DFT results

Calculations on rock-salt indium nitride with AM05+SOC yield a density of states within about 0.2 eV of the Fermi level of 0.068 states/eV per atom.

With PBEsol, we obtain for Ni3Sb [P63/mmc] (+0.5% biaxial strain in the (0001) plane) a density of states within about 0.2 eV of the Fermi level of 0.797 states/eV per atom, an energy relative to the unstrained cell of 0.608 meV/atom and a mean in-plane stress, positive in tension of 1.378 GPa.

With PBEsol, we obtain for ordered CdSe₀.₅Te₀.₅ [No. 166] a density of states within about 0.2 eV of the Fermi level of 0.324 states/eV per atom and a mean Fermi velocity of 4.565 10⁵ m/s.

Calculations on Pt₄Ni₂Ge₂Si [No. 38] ((001) plane strained biaxially by -3%) with rSCAN yield a density of states within about 0.2 eV of the Fermi level of 0.214 states/eV per atom.

With MS2, we obtain for LiMgH₂ [No. 123] (at p = 10 GPa) a density of states within about 0.2 eV of the Fermi level of 0.192 states/eV per atom and a mean Fermi velocity of 6.636 10⁵ m/s.

Calculations on PtB (platinum monoboride) [No. 194] with PBEsol yield a density of states within about 0.2 eV of the Fermi level of 0.483 states/eV per atom and a mean Fermi velocity of 5.474 10⁵ m/s.

With PBE, we obtain for Cu₂MgSnS₄ (copper magnesium tin sulfide) [No. 164] a density of states within about 0.2 eV of the Fermi level of 0.645 states/eV per atom.

With r²SCAN, we obtain for VReS₄ [No. 187] a density of states within about 0.2 eV of the Fermi level of 0.867 states/eV per atom.

With PBEsol, we obtain for ordered NbAs₀.₂₅P₀.₇₅ [No. 5] ((010) in-plane biaxial strain of +2%, no out-of-plane cell relaxation) (remark: doubtful) a density of states within about 0.2 eV of the Fermi level of 0.124 states/eV per atom.

With PBE, we obtain for Ta₃NbWMo₃ [No. 35] ((001) plane strained biaxially by -0.5%) a density of states within about 0.2 eV of the Fermi level of 0.700 states/eV per atom, an energy relative to the unstrained cell of 1.045 meV/atom and a mean in-plane stress, positive in tension of -1.595 GPa.

With PBEsol, we obtain for PtSi2C2Sn [Imm2] (remark: doubtful) a density of states within about 0.2 eV of the Fermi level of 0.191 states/eV per atom.

Calculations on CsCl-type cobalt aluminide with r²SCAN yield a density of states within about 0.2 eV of the Fermi level of 0.379 states/eV per atom and a mean Fermi velocity of 3.442 10⁵ m/s.